MgPdLa$_2$Sb$_2$O$_2$ (P-4m2, no. 115) | MACE-MPA-0 (machine-learned potential) | V/N: 21.4 Å³ per atom
CuAsN$_2$ (I-42d, no. 122), cell parameters taken from CuPN$_2$ | DFT (PBEsol) (remark: doubtful) | hole effective mass m$_h$* harmonically averaged over directions: 0.737 m₀
NiCa$_2$O$_4$ (I4/mmm, no. 139), FM | mBEEF | net magnetization: 0.00 μB per atom
AlCuF$_4$ (P-43m, no. 215), at 4 GPa | DFT (PBEsol) (remark: doubtful) | hole effective mass m$_h$* harmonically averaged over directions: 7.992 m₀